Calculated properties

Formula & Theory & Remark & Rh-C distance in the transition state (breaking bond) [Å] & C-O distance in the transition state (forming bond) [Å] & Magnitude of the transition state's imaginary frequency (rigid slab) [cm-1] & Net Bader charge on the adsorbate in the transition state [e] & Zero-point correction to the forward barrier [eV] \\
\hline
surface step Rh(CH$_2$CHCHCH$_2$)* + O* → Rh* + CH$_2$CHCHCH$_2$O* on the Rh(211) surface & rev-vdW-DF2 & the saddle is only one stage's, and another may be higher; DFT didn't follow the whole path & 2.34 & 2.00 & 426 & -0.58 & -0.03 \\